Simulation summary

orthorhombic La2NiZn in Amm2, orthorhombic (+1.5% biaxial strain parallel to (001)) was studied in GGA-PBEsol (remark: without LO-TO splitting), where its top zone-centre optical mode equals 173 1/cm.

orthorhombic CuInSTe in I212121, orthorhombic was studied in GGA-PBEsol (remark: without LO-TO splitting), where its top zone-centre optical mode equals 278 1/cm.

tetragonal Au2Cu3 in I4/mmm, tetragonal was studied in r²SCAN (remark: without LO-TO splitting), where its top zone-centre optical mode equals 203 1/cm.

Within GFN1-xTB (tight binding), tetragonal In3Ga2Al2P7 in I-4m2, tetragonal (remark: without LO-TO splitting) is found to have a top zone-centre optical mode of 387 1/cm.